DFT results

RPBE run on diffusion of the pair of substitutional Mo and a vacancy on Al sites along the Σ5 (310)[001] symmetric tilt grain boundary in CsCl-type IrAl (remark: not checked against measurements; not relaxed in its magnetic state) finished: segregation energy from the same defect in bulk IrAl (negative if bound) = -1.35 eV